rhombohedral KLiNb$_{2}$O$_{6}$ (R32) | SevenNet-0 (machine-learned potential) (remark: without LO-TO splitting) | top zone-centre optical mode: 861 1/cm
trigonal GaInSSe (P3m1), +1.2% (0001) biaxial strain | MACE-MPA-0+D3(BJ) (machine-learned potential) (remark: without LO-TO splitting) | top zone-centre optical mode: 292 1/cm